{"formula": "Na12Mg2In8Ge2Se5S19", "sg": "Pm", "xc": "HSE06 hybrid DFT", "calculated band gap with spin-orbit coupling [eV]": 0.80}
{"formula": "PtCO3", "sg": "P2_1/m", "xc": "HSE06+D3", "formation energy [eV per atom]": -0.78}